DFT results

We ran PBEsol on r2SCAN geometries on Bi diffusion via vacancies in Au-Al compound AuAl2 (Fm-3m, no. 225) (Al-site substitutional–vacancy pair, vacancy also on the Al site) (remark: not checked against measurements; an upper bound; activation energies built on it missed their lab check) and found that its migration barrier in all three dimensions is 1.00 eV and its highest transition-state energy among the impurity hops, referenced to the ground-state impurity–vacancy complex is 0.76 eV. When diffusion of the pair of substitutional Sn and a vacancy on Al sites along the Σ3 (112)[1-10] symmetric tilt grain boundary in CsCl-type IrAl is calculated with RPBE (remark: not checked against measurements), the migration energy along [1-10] is 2.76 eV, the migration energy along [11-1] is 3.20 eV, the lowest activation energy for migration along the boundary minus that in the bulk is 0.54 eV and the migration barrier in the easiest direction minus the bulk's, plus the segregation energy is -0.35 eV. We ran PBEsol on r2SCAN geometries on Ru migration by the interstitial mechanism in TiSi (Pnma) (axes b < c < a) (remark: not checked against measurements) and found that its migration energy along [010] is 1.17 eV, its migration barrier in all three dimensions is 1.56 eV and its transition-state solution energy of Ru, highest saddle, vs. elemental bulk Ru is 4.66 eV. We ran optB86b-vdW on r2SCAN geometries on Pd_i migration in WSi2 (tungsten silicide) (I4/mmm, no. 139) (remark: not checked against measurements) and found that its in-plane migration barrier, (001) plane is 3.21 eV and its upper bound on the barrier to 3D long-range migration, E_m is 3.64 eV. We ran GGA-PBEsol on diffusion of the pair of substitutional W and a vacancy on Si sites along the Σ5 (310)[001] symmetric tilt grain boundary in fluorite NiSi2 (remark: not checked against measurements; the defect's lowest form includes an antisite, and might come apart; a lower path may exist) and found that its migration energy along [001] is 2.26 eV, its migration energy along [1-30] is 2.64 eV, its lowest activation energy for migration along the boundary minus that in the bulk is -0.03 eV and its migration barrier in the easiest direction minus the bulk's, plus the segregation energy is -0.76 eV. We ran PBEsol on r2SCAN geometries on Rh_i migration in Ti5Si3 (titanium silicide) (P63/mcm, no. 193) (remark: not checked against measurements; a structure wasn't relaxed in its final electronic state) and found that its migration energy along [001] is 0.60 eV, its migration barrier in all three dimensions is 2.71 eV and its transition-state solution energy of Rh, highest saddle, vs. elemental bulk Rh is 0.92 eV. We ran PBEsol on r2SCAN geometries on Ga diffusion via vacancies in ZrN (zirconium nitride) (Fm-3m, no. 225) (N-site substitutional–vacancy pair, vacancy also on the N site) (remark: not checked against measurements; activation energies built on it missed their lab check) and found that its migration barrier in all three dimensions is 3.21 eV and its highest transition-state energy among the impurity hops, referenced to the ground-state impurity–vacancy complex is 3.19 eV. We ran optB86b-vdW on r2SCAN geometries on In migration by the vacancy mechanism in VN (P-6m2) (on V's site, paired with a vacancy of V) (remark: not checked against measurements; a structure wasn't relaxed in its final electronic state; activation energies built on it missed their lab check) and found that its in-plane migration barrier, (001) plane is 2.65 eV, its upper bound on the barrier to 3D long-range migration, E_m is 2.91 eV and its highest transition-state energy among the impurity hops, referenced to the ground-state impurity–vacancy complex is 1.43 eV.